Computed values

When a (0001) film of MnIr2Al4 (about 13 Å thick (on the ordered crystal's own axes), with In for the outermost Al) is calculated with DFT-PBEsol, the mean distance to the nearest neighbour is 2.547 Å, the height between the outermost atoms is 12.40 Å and the distance from a replaced site to the nearest atom of the rest of the film is 2.760 Å.